Q: What does r²SCAN give for a Zn atom (bonded to 4 O; 3.85 Å from the defect) at an O vacancy (charge +2; the missing O was bonded to 1 In, 1 Ga and 1 Zn; nearest metals Ga at 2.1 Å, Zn at 2.1 Å, In at 2.5 Å, Ga at 3.0 Å and Zn at 3.4 Å) in InGaZnO4 in the amorphous phase (remark: not checked against measurements; a learned potential made the glass; without the cell's charged background, about 0.2 eV higher per unit of positive charge; with the core hole its sign may differ)?
A: The Zn 1s binding energy shift in the initial-state approximation, relative to the Zn mean in the pristine film is -0.05 eV and the initial-state Zn 1s core-level binding energy shift relative to the same atom in the defect-free structure is 0.03 eV.